IrSc2 [Fd-3m, No. 227] (r2SCAN structure) was studied in r²SCAN+SOC, where its G/A (ballistic) across (001) equals 0.191 ×10¹⁵ S/m², its G/A (ballistic) across (110) equals 0.199 ×10¹⁵ S/m² and its G/A (ballistic) across (111) equals 0.199 ×10¹⁵ S/m². Within PBEsol, Mn5Si3-type Zr5Si3 [P63/mcm] (r2SCAN structure) is found to have a G/A (ballistic) across (0001) of 0.336 ×10¹⁵ S/m², a G/A (ballistic) across (10-10) of 0.241 ×10¹⁵ S/m², a G/A (ballistic) across (11-20) of 0.242 ×10¹⁵ S/m² and a G/A (ballistic) across (10-11) of 0.322 ×10¹⁵ S/m². Within r²SCAN+SOC, InTi2C MAX phase (r2SCAN structure) is found to have a G/A (ballistic) across (0001) of 0.139 ×10¹⁵ S/m², a G/A (ballistic) across (10-10) of 0.465 ×10¹⁵ S/m², a G/A (ballistic) across (11-20) of 0.436 ×10¹⁵ S/m² and a G/A (ballistic) across (10-11) of 0.459 ×10¹⁵ S/m². RhScGe [P-62m, No. 189] (r2SCAN structure) was studied in LAK, where its G/A (ballistic) across (0001) equals 0.770 ×10¹⁵ S/m², its G/A (ballistic) across (10-10) equals 0.141 ×10¹⁵ S/m², its G/A (ballistic) across (11-20) equals 0.142 ×10¹⁵ S/m² and its G/A (ballistic) across (10-11) equals 0.645 ×10¹⁵ S/m².